First-principles data

Calculations on magnesium beryllium telluride (Mg3BeTe4) (P-43m) with B3LYP (remark: doubtful: it includes the strain energy of another functional's geometry) yield an energy of mixing from BeTe and MgTe in the F-43m structure of 41.94 meV/atom.